First-principles data

1. amorphous In-Zn-O with In:Zn = 1:1, O atom (neighbours Zn at 1.94 Å (which has 4 O), In at 2.13 Å (5 O), In at 2.24 Å (5 O), In at 2.24 Å (6 O)), defect-free, quenched sample 6, 1 eV broadening, energy scale calibrated to ZnO's measured peak: r2SCAN with a full core hole (remark: not checked against measurements; a learned potential made the glass) oxygen K-edge photoabsorption cross section at peak 1 of 3 1.07 Mb, cross section at the 2nd of 3 maxima in the O K-edge NEXAFS 0.69 Mb, σ_peak (O K-edge XAS, peak 3 of 3) 0.36 Mb
2. amorphous In-Ga oxide (In:Ga = 3:1), O atom (neighbours Ga at 1.90 Å (which has 4 O), In at 2.08 Å (7 O), In at 2.16 Å (6 O), In at 2.39 Å (6 O)), defect-free, quenched sample 8, 1 eV broadening, energy scale calibrated to ZnO's measured peak: r2SCAN with a full core hole (remark: not checked against measurements; a learned potential made the glass) oxygen K-edge photoabsorption cross section at peak 1 of 2 1.28 Mb, cross section at the 2nd of 2 maxima in the O K-edge NEXAFS 0.87 Mb
3. amorphous In-Zn-O with In:Zn = 1:2, O atom (neighbours Zn at 1.95 Å (which has 4 O), Zn at 2.00 Å (4 O), In at 2.06 Å (6 O), In at 2.31 Å (5 O)), defect-free, quenched sample 1, 1 eV broadening, energy scale calibrated to ZnO's measured peak: LAK with a full core hole on r2SCAN geometries (remark: not checked against measurements; a learned potential made the glass) oxygen K-edge photoabsorption cross section at peak 1 of 3 0.70 Mb, cross section at the 2nd of 3 maxima in the O K-edge NEXAFS 0.87 Mb, σ_peak (O K-edge XAS, peak 3 of 3) 0.96 Mb
4. amorphous In-Zn oxide (In:Zn = 2:1), mean spectrum of 8 random O atoms, defect-free, quenched sample 6, 1 eV broadening, energy scale calibrated to ZnO's measured peak: r2SCAN with a full core hole (remark: not checked against measurements; a learned potential made the glass) oxygen K-edge photoabsorption cross section at peak 1 of 2 0.97 Mb, cross section at the 2nd of 2 maxima in the O K-edge NEXAFS 0.78 Mb
5. amorphous phase of In-Ga-Zn-O with 3:2:1 cation stoichiometry, O atom (neighbours Ga at 1.88 Å (which has 4 O), Ga at 2.02 Å (5 O), In at 2.28 Å (6 O), In at 2.49 Å (6 O)), defect-free, quenched sample 3, 1 eV broadening, energy scale calibrated to ZnO's measured peak: LAK with a full core hole on r2SCAN geometries (remark: not checked against measurements; a learned potential made the glass) oxygen K-edge photoabsorption cross section at peak 1 of 2 1.32 Mb, cross section at the 2nd of 2 maxima in the O K-edge NEXAFS 0.59 Mb
6. amorphous InGaZnO4 of low density (5.24 g/cm³), O atom (neighbours Zn at 2.00 Å (which has 4 O), In at 2.05 Å (5 O), In at 2.14 Å (5 O), Zn at 2.18 Å (4 O)), defect-free, quenched sample 8, 1 eV broadening, energy scale calibrated to ZnO's measured peak: r2SCAN with a full core hole (remark: not checked against measurements; a learned potential made the glass) oxygen K-edge photoabsorption cross section at peak 1 of 3 0.90 Mb, cross section at the 2nd of 3 maxima in the O K-edge NEXAFS 0.89 Mb, σ_peak (O K-edge XAS, peak 3 of 3) 0.36 Mb
7. amorphous In-Ga-O with In:Ga = 1:1, O atom (neighbours In at 2.09 Å (which has 5 O), In at 2.13 Å (6 O), Ga at 2.19 Å (5 O), In at 2.23 Å (6 O)), defect-free, quenched sample 2, rearranged to a lower form, 1 eV broadening, energy scale calibrated to ZnO's measured peak: r2SCAN with a full core hole (remark: not checked against measurements; a learned potential made the glass) oxygen K-edge photoabsorption cross section at peak 1 of 2 1.11 Mb, cross section at the 2nd of 2 maxima in the O K-edge NEXAFS 0.93 Mb
8. amorphous In-Ga-Zn oxide (In:Ga:Zn = 3:1:2), O atom (neighbours Ga at 1.87 Å (which has 4 O), Zn at 1.99 Å (4 O), Zn at 2.14 Å (4 O), Ga at 2.14 Å (5 O)), defect-free, quenched sample 5, 1 eV broadening, energy scale calibrated to ZnO's measured peak: LAK with a full core hole on r2SCAN geometries (remark: not checked against measurements; a learned potential made the glass) oxygen K-edge photoabsorption cross section at peak 1 of 4 1.48 Mb, cross section at the 2nd of 4 maxima in the O K-edge NEXAFS 1.13 Mb, σ_peak (O K-edge XAS, peak 3 of 4) 0.35 Mb, O K-edge XAS intensity at the top of peak 4 of 4 (as a cross section) 0.38 Mb